Computed values

| Formula | Space group | System | Functional | Remark | Result |
|---|---|---|---|---|---|
| Al2TaNbN4O2 | P1 | C substituting for N (site 2 of 4), 25% C | revTPSS | - | net μ<sub>spin</sub> per cell 1 μB; highest spin moment of any atom 0.330 μB |
| scheelite-type ZrSiO<sub>4</sub> | - | nitrogen-for-oxygen substitution (N<sub>O</sub>), 3.12% N doping | PBEsol | - | net μ<sub>spin</sub> per cell 1 μB; highest spin moment of any atom 0.478 μB |
| TiSiC<sub>2</sub> | #156 | tantalum-for-titanium substitution (Ta<sub>Ti</sub>) (site 1 of 2), substituted fraction x = 1/8 | r2SCAN | - | net μ<sub>spin</sub> per cell 1 μB; highest spin moment of any atom 0.102 μB |
| Al2SeS | P-6m2 | Fe substituting for Al (next to 1 Al and 3 S), 1 in 16 | PBE+D3(BJ) | - | net μ<sub>spin</sub> per cell 3.003 μB; highest spin moment of any atom 2.758 μB |
| CdZnSSe | #160 | neutral zinc vacancy (V<sub>Zn</sub>), 28 atoms/cell | PBEsol | doubtful: the moment doesn't fit the electron count, so bands are partly filled on this k-mesh | net μ<sub>spin</sub> per cell 0.990 μB; highest spin moment of any atom 0.081 μB |
| Na<sub>2</sub>ZnS<sub>2</sub> | #72 | neutral zinc vacancy (V<sub>Zn</sub>), 30 atoms/cell | PBEsol | doubtful: the moment doesn't fit the electron count, so bands are partly filled on this k-mesh | net μ<sub>spin</sub> per cell 1.651 μB; highest spin moment of any atom 0.282 μB |
| CdZnSiO<sub>4</sub> | #24 | indium-for-silicon substitution (In<sub>Si</sub>), substituted fraction x = 1/4 | PBE+D3 | doubtful | net μ<sub>spin</sub> per cell 1 μB |
| HfZrSi2O8 | I-4 | N substituting for O (site 1 of 2), 1 in 16 | r2SCAN | - | net μ<sub>spin</sub> per cell 1 μB; highest spin moment of any atom 0.543 μB |
| zinc-blende InP | F-43m | neutral In vacancy, 32-atom cell | PBE | doubtful: the moment doesn't fit the electron count, so bands are partly filled on this k-mesh | net μ<sub>spin</sub> per cell 1.889 μB; highest spin moment of any atom 0.197 μB |
| K<sub>3</sub>NbO<sub>8</sub> | #121 | neutral potassium vacancy (V<sub>K</sub>) (12-fold site), 24 atoms/cell | AM05 | - | net μ<sub>spin</sub> per cell 1 μB; highest spin moment of any atom 0.120 μB |
| GaInAsSb | #160 | neutral indium vacancy (V<sub>In</sub>), 28 atoms/cell | PBE | - | net μ<sub>spin</sub> per cell 0.990 μB; highest spin moment of any atom 0.211 μB |
| Sb<sub>2</sub>S<sub>3</sub> | #12 | lead-for-antimony substitution (Pb<sub>Sb</sub>) (3-fold site), substituted fraction x = 1/12 | r2SCAN+D3(BJ) | doubtful | net μ<sub>spin</sub> per cell 0.498 μB; highest spin moment of any atom 0.042 μB |
| MgTiO<sub>3</sub> | - | neutral antisite magnesium on the titanium sublattice (Mg<sub>Ti</sub>) in a sheet, 30 atoms/cell | r2SCAN | - | net μ<sub>spin</sub> per cell 2 μB; highest spin moment of any atom 0.304 μB |
| rutile-type MnF<sub>2</sub> | - | gallium-for-manganese substitution (Ga<sub>Mn</sub>), substituted fraction x = 1/8 | r2SCAN | - | net μ<sub>spin</sub> per cell 4 μB; highest spin moment of any atom 4.223 μB |
| ScGaAlN<sub>3</sub> | #156 | neutral nitrogen self-interstitial (N<sub>i</sub>), 36 atoms/cell | PBEsol | - | net μ<sub>spin</sub> per cell 1 μB; highest spin moment of any atom 0.209 μB |
| Mg4SnGeSi2N8 | P1 | Sb substituting for Si (site 1 of 2), 1 in 4 | PBEsol | - | net μ<sub>spin</sub> per cell 0.925 μB; highest spin moment of any atom 0.177 μB |
| rhombohedral BiFeO<sub>3</sub> | - | neutral bismuth vacancy (V<sub>Bi</sub>), 30 atoms/cell | AM05 | - | net μ<sub>spin</sub> per cell 1 μB; highest spin moment of any atom 3.413 μB |
| ZnNi<sub>3</sub>O<sub>4</sub> | #166 | neutral oxygen vacancy (V<sub>O</sub>) (next to 4 Ni and 2 Zn), 32 atoms/cell | PBEsol | - | net μ<sub>spin</sub> per cell 0.000 μB; highest spin moment of any atom 1.307 μB |
| Cu<sub>2</sub>GaAlO<sub>4</sub> | #164 | cadmium-for-copper substitution (Cd<sub>Cu</sub>), -3% (0001) epitaxial strain, dopant fraction 1/8 | PBEsol | doubtful: the moment doesn't fit the electron count, so bands are partly filled on this k-mesh | net μ<sub>spin</sub> per cell 0.722 μB; highest spin moment of any atom 0.133 μB |
| wurtzite AlN | P63mc | neutral N vacancy, under +2.4% of biaxial strain in the (0001) plane, 48-atom cell | r2SCAN | - | net μ<sub>spin</sub> per cell 1 μB; highest spin moment of any atom 0.028 μB |
| Zn<sub>5</sub>S<sub>3</sub>Se<sub>2</sub> | #119 | gallium-for-zinc substitution (Ga<sub>Zn</sub>) (next to 4 S), substituted fraction x = 1/25 | PBEsol+D3(BJ) | doubtful: the moment doesn't fit the electron count, so bands are partly filled on this k-mesh | net μ<sub>spin</sub> per cell 0.750 μB; highest spin moment of any atom 0.210 μB |
| cochromite (CoCr<sub>2</sub>O<sub>4</sub>) | - | neutral oxygen vacancy (V<sub>O</sub>), 28 atoms/cell | r2SCAN | - | net μ<sub>spin</sub> per cell 12 μB; highest spin moment of any atom 2.858 μB |
| Y<sub>2</sub>Sc<sub>3</sub>InN<sub>6</sub> | #6 | neutral nitrogen vacancy (V<sub>N</sub>) (site 6 of 6), 36 atoms/cell | r2SCAN | - | net μ<sub>spin</sub> per cell 0.994 μB; highest spin moment of any atom 0.069 μB |
| HfZr<sub>2</sub>TiO<sub>8</sub> | #3 | nitrogen-for-oxygen substitution (N<sub>O</sub>) (site 2 of 4), substituted fraction x = 1/32 | r2SCAN+D3(BJ)-ATM | - | net μ<sub>spin</sub> per cell 1 μB; highest spin moment of any atom 0.624 μB |